DFT results

PBEsol predicts that substitutional P on the Se site in monoclinic LaLi<sub>3</sub>CSe [Cm, #8] (site fraction 1/4) (remark: doubtful) has a M<sub>tot</sub> per cell of 0.390 μ_B and a maximum atom-resolved spin moment of 0.113 μ_B.